| Compound | Space group | Case | Theory | Remark | Result |
|---|---|---|---|---|---|
| the aqueous cleavage of the Sc-N bond of ScCl2(H2O)-NHSc(OH)2(H2O) (a cluster model of ScN) by H2O2 (keeping its O-O bond) | - | 3 further explicit waters, etchant at 1 mol/L, a path on which the metal first binds the new group | ωB97M-V/SMD//B3LYP-D4 | this method missed its lab check; no saddle was found, so a constrained structure stands in for it; includes the metal's uptake of water; the metal may hold too few waters; forms with a further bridge, which can be much lower, were left out | G(TS3, Sc-N breaking) − ΣG(isolated reactants) at 25 °C -51.7 kJ/mol |
| Cl at the Σ9 (221)[1-10] symmetric tilt grain boundary in bcc W | - | most stable interstitial site, one solute atom per 0.90 nm² | r2SCAN meta-GGA | this method missed its lab check | E_seg relative to a substitutional site in bulk W (negative if bound) -2.66 eV |
| amorphous Ga-Zn oxide (Ga:Zn = 1:2) | - | O atom (bonded to 1 Ga and 3 Zn; 2.26 Å from the defect) at an O vacancy (charge +2; the missing O was bonded to 1 Ga and 2 Zn; nearest metals Zn at 1.7 Å, Ga at 2.6 Å, Zn at 3.1 Å, Zn at 3.2 Å and Ga at 3.3 Å) | LAK on r2SCAN geometries | such values missed their lab check; a learned potential made the glass; the sign means little, as η is near 1 | C_Q (e²qQ/h) of ¹⁷O -1.21 MHz |
| In-Zn-O in the amorphous phase (In:Zn at. ratio 2:1) | - | O atom (bonded to 3 In and 1 Zn; 3.57 Å from the defect) (the higher in coupling of 2 such) at an O vacancy (charge +2; the missing O was bonded to 3 In; nearest metals In at 2.0 Å, In at 2.5 Å, In at 3.4 Å, In at 3.5 Å and In at 3.7 Å) | r2SCAN meta-GGA | such values missed their lab check; a learned potential made the glass | C_Q (e²qQ/h) of ¹⁷O 3.53 MHz; quadrupolar asymmetry parameter η_Q 0.45 |
| (2×1) phase of H-covered Ge(001) | - | reaction Ge2H6(g) + H* → GeH3* + GeH4(g) (exchange with a surface group; the molecule's Ge atom gives one of its own H atoms to the leaving group, and takes the surface's) at a surface Sn atom next to Ge, surface supercell of 2.56 nm² | rev-vdW-DF2//r2SCAN+rVV10 | not checked against measurements; the path's product lies well above the lowest | E(separated products) − E(separated reactants) 0.53 eV; reaction energy excluding product desorption (separated reactants to adsorbed products) 0.38 eV; energy needed to release the adsorbed product into the gas phase 0.15 eV |
| (-111) crystal plane of beta-phase ZrF4, as a surface | - | reaction ZrI4* → Zr vacancy + ZrI4(g) at a top Zr atom (originally bonded to 6 F), cell area 1.80 nm² | RPBE//r2SCAN+rVV10 | not checked against measurements | etch product desorption energy -1.44 eV |
| interstitial H in a non-crystalline In-Ga-Zn mixed oxide (In:Ga:Zn = 3:1:2 by moles of metal) | - | realization no. 7 of the 168-atom cell, electron chemical potential at the CBM, atomic reference ½H2 | DD-PBE0 | a learned potential made the glass; the activation energy is too high, to judge by measurements | combined formation (lowest) and long-range migration energy, E_f + E_b, in the +1 charge state 0.38 eV |
| lithium and indium co-doped ZnO, hexagonal BN-like polymorph with planarity enforced, 16.7% and 16.7% of cation sites respectively | - | 0 GPa, Zn32Li8In8O48 quasirandom supercell, single configuration | r2SCAN+rVV10 | - | V per cation 23.20 Å3; c/a 1.285 |
| monoclinic ZrO2 | P2_1/c | nearest-neighbor C(O)–La(Zr) pair, charge 0, spin 1/2, on the O site with 4 Zr at a mean 2.21 Å, about C1 symmetry, nucleus: O with 1 C at 1.39 Å and 3 Zr at 2.23 to 2.45 Å, 1.39 Å from the atom with the most spin | r2SCAN on HSE06 geometries | in a test radical the isotropic part was over 25% off the all-electron value | ¹⁷O isotropic hyperfine coupling constant -35.2 MHz; axial component of the ¹⁷O hyperfine tensor, (A∥ − A_iso)/2 -31.8 MHz |
| the reaction Co(acac)2(g) + 2 SiH3N(CH3)2(g) → CoSi2(s) + 2 HN(CH3)2(g) + 2 CH3CCH(g) + 2 HCHO(g) + 2 CO(g) + 3 H2(g) | - | acac: acetylacetonate | optB88-vdW//rev-vdW-DF2 | this method missed its lab check, putting depositions too far uphill | ZPE-uncorrected reaction energy (electronic energies only) 7.51 eV; thermodynamic driving force as ΔG of reaction at 200 °C, each gas at 1 bar 1.23 eV; thermodynamic driving force as ΔG of reaction at 300 °C, each gas at 1 bar 0.06 eV; thermodynamic driving force as ΔG of reaction at 400 °C, each gas at 1 bar -1.10 eV |
| the reaction SiH3SiH* → SiH3* + SiH* on Ni/Si-terminated NiSi(010) (axes b < a < c) | - | - | r2SCAN+rVV10//rev-vdW-DF2 | the same calculation in rev-vdW-DF2 missed its lab check; the saddle has no imaginary mode on a rigid slab; the saddle is mainly another motion than the bond's breaking | activation energy (E_a) relative to the adsorbed reactant state 0.58 eV |
| amorphous InGaZnO_x (In/Ga/Zn molar ratio 1/4/1) | - | O atom (bonded to 1 In and 2 Ga; 3.76 Å from the defect) at an O vacancy (charge +2; the missing O was bonded to 1 In and 2 Ga; nearest metals In at 1.8 Å, Ga at 2.2 Å, Ga at 2.5 Å, In at 3.2 Å and Ga at 3.5 Å) | r2SCAN meta-GGA | such values missed their lab check; a learned potential made the glass; includes a lasting rearrangement of the glass | C_Q (e²qQ/h) of ¹⁷O 6.12 MHz; quadrupolar asymmetry parameter η_Q 0.10 |
| AlH(CH3)2* → Al(CH3)2* + H* step on Al-terminated RuAl(100) at a CH3 precoverage of 6.5 nm⁻² | - | A = 1.07 nm² | harmonic transition-state theory on optB88-vdW//rev-vdW-DF2 | the same calculation in rev-vdW-DF2 missed its lab check on clean surfaces' barriers; the barrier may be too high, as the path starts above the reactants' lowest state; the layer rearranges into a higher form than its reference, and a lower one may exist | log10 k_fwd (s⁻¹) at 200 °C -2.5; log10 k_fwd (s⁻¹) at 300 °C 0.3; log10 k_fwd (s⁻¹) at 400 °C 2.3; decadic logarithm of the reactive sticking coefficient at 300 °C in the absence of blocking by the layer -9.8 |
| β-Si3N4(0001) slab with 6.0 NH2 and 6.0 NH surface sites per nm² | - | reaction N-SiH(NH2)(NMe2)* + NH3 → N-SiH(NH2)2* + HNMe2 (co-reactant's ligand exchange; following N-H* + SiH(NMe2)3 → N-SiH(NMe2)2* + HNMe2 and then N-SiH(NMe2)2* + NH3 → N-SiH(NH2)(NMe2)* + HNMe2; the grafted Si is bonded to one NH of the surface), simulation cell of area 1.50 nm² | r2SCAN+rVV10 | - | newly formed Si–N bond distance in the final state 1.72 angstrom |
| the aqueous cleavage of the Ge-O bond of Ge(OH)3-OSiH3 (a cluster model of SiGe's oxide) by oxalic acid | - | 3 further explicit waters, etchant at 1 mol/L, associative path | ωB97M-V/C-PCM//B3LYP-D4 | this method missed its lab check; the change with temperature is unreliable | common logarithm of the transition-state theory (TST) rate per bond per second in 1 molar etchant at 80 °C 2.0 |
| interstitial oxygen near the interface between amorphous HfO2 and the underlying amorphous Al2O3 | - | 5.1 Å from interface 2 in a-Al2O3, bonded to 2 O for q = +2 and to 3 Al for q = -2 | HSE06 hybrid DFT | one site in one model; a metastable level; the glass itself may hold the carrier; the defect moves or rebonds away from this site; its depth differs with its charge; this method missed its lab check | ε(+1/0) − E_VBM, a-HfO2 0.54 eV; trap level (+1/0) below E_C of a-HfO2 5.02 eV; ε(+1/0) − E_VBM, a-Al2O3 0.40 eV; trap level (+1/0) below E_C of a-Al2O3 5.03 eV |